Calculated properties

We ran rev-vdW-DF2 on Bi_{Sb} in LaRhNiSnSb in Cmme (1 in 6) (remark: doubtful: it includes the strain energy of another functional's geometry) and found that its substitution energy is 0.99 eV.